Computed values

According to r2SCAN, an In atom (neighbours O at 2.03, 2.10, 2.13, 2.24 and 2.25 Å; nearest metal Ga at 3.04 Å; 2.37 Å from the defect) at an O vacancy (charge +1; the missing O was bonded to 3 In and 1 Zn; nearest metals Zn at 1.8 Å, In at 2.2 Å, In at 2.4 Å, In at 2.5 Å and Zn at 3.0 Å) in InGaZnO₄ in the amorphous phase (remark: not checked against measurements; a learned potential made the glass; this method's Ga and In couplings were 30 to 70% too small in two measured radicals; the isotropic part lacks core polarization; this form is never the stable one in HSE06) has an isotropic ¹¹⁵In hyperfine coupling of 120 MHz, a principal ¹¹⁵In hyperfine value (smallest in size) of 113 MHz, a principal ¹¹⁵In hyperfine value (middle in size) of 114 MHz and a principal ¹¹⁵In hyperfine value (largest in size) of 131 MHz.